crystal	space group	system	functional	remark	result	observed
FeAl	Pm-3m	-1% uniaxial strain along [110]	PBEsol+DMFT	-	largest lasting moment of a d shell in the paramagnet 0.574 μB; largest instantaneous moment of a d shell 1.721 μB; mass enhancement of the quasiparticles 1.733	-
YHfZr6Cu4	I4mm	-	r2SCAN	-	formation energy -0.10 eV/atom	-
KBaHgSb	F-43m	-	PBEsol	-	calculated band gap 0.78 eV	-
Li5NI2	#71	-	PBEsol	doubtful	mean electron effective mass 0.43 m_e	-
C2H6Hg	#14	under 1.5 GPa	r²SCAN+D3(BJ)	-	change in volume -11.29 %	-
LuGe	Cmcm	-	HSE06	-	density of states within about 0.2 eV of the Fermi level 0.358 states/eV per atom; mean Fermi velocity 6.342 10⁵ m/s; shear modulus (Hill average) 58.76 GPa; Young's modulus (Hill average) 144.0 GPa; Poisson's ratio (Hill average) 0.226; longitudinal speed of sound in a polycrystal 4.143 km/s	-
CdSnCl6	R-3	-	SevenNet-0+D3(BJ) (machine-learned potential)	-	volume 24.9 Å³/atom	-
Cu4FeSi2S7	C2	-	PBE0-1/3	not the ground state	net magnetic moment 0.29 μB/atom	-
Sc3RuCoAl3Ga	#6	67% unlike-species pairs, Pm ordering	SCAN+rVV10	-	density of states within about 0.4 eV of the Fermi level 0.527 states/eV per atom	-
As2S3	#11	-	SOGGA	-	calculated band gap 0.72 eV	As2S3 (amorphous, glass): band gap = 2.5 eV
Zr2Mn6B	Fm-3m	spins parallel	HSE06	-	density of states within about 0.2 eV of the Fermi level 0.216 states/eV per atom; spin polarisation near the Fermi level 36.72 %; largest spin moment on one atom 3.318 μB	-
HgCr2O4	#141	-3% (100) biaxial strain	HSE06	-	calculated band gap 2.67 eV	-
Sn4TeS7	P3m1	+3% biaxial strain in the (0001) plane	r²SCAN+rVV10	doubtful	hole mass (harmonic mean over directions) 4.139 m_e	-
Fe5Ni6Ge	#71	-	PET-OMat-S (machine-learned potential)	-	formation energy -0.10 eV/atom	-
GaSF	P3m1	at 2 GPa	DD-r²SCANH	-	calculated band gap 5.75 eV	-
V2Pt2Se7Te	#156	non-spin-polarized	LDA	doubtful: it includes the strain energy of another functional's geometry	energy relative to the ferromagnetic start 35.57 meV per V atom	-
SO3	#14	+2% uniaxial deformation along [001], cell otherwise fixed	HSE06+D3(BJ)	-	calculated band gap 7.53 eV	-
Pb5CdSeTe5	#156	constrained to the Pb5ZnSeTe5 lattice	r2SCAN	-	mean electron effective mass 0.22 m_e	-
SrRh2Si2	#139	-	r2SCAN	-	volume 18.0 Å³/atom	-
Mn2Co3Ga	#65	-	PET-OMat-S (machine-learned potential)	without LO-TO splitting	highest zone-center phonon frequency 281 cm-1	-
In7GaSe4S4	P3m1	-1.5% biaxial strain in the (0001) plane	rev-vdW-DF2	-	mean electron effective mass 0.12 m_e	-
Al3PAs2	#119	-	LDA	without LO-TO splitting	highest zone-center phonon frequency 433 cm-1	-
Ta2Pt	I4/mmm	-	vdW-DF-C09	-	density of states within about 0.2 eV of the Fermi level 0.942 states/eV per atom; mean Fermi velocity 3.988 10⁵ m/s	-
WCoPt6	#69	-	PET-OMat-S (machine-learned potential)	-	lowest optical phonon at the zone centre (negative if imaginary) 61.14 cm⁻¹	-